Computed values

With rev-vdW-DF2//r²SCAN+rVV10, we obtain for SiH2Cl2(ads) on bare monoclinic-phase ZrO2(001) (coverage 0.93 per nm², reacted: split into SiH2 (on O and Zr) and 2 × Cl (on Zr), 2 Si-Cl bonds opened) (remark: not checked against measurements; the surface is metastable, as it has a lower form; other products may be lower) an energy of reactive adsorption from the gas phase, negative for exothermic adsorption of -3.15 eV.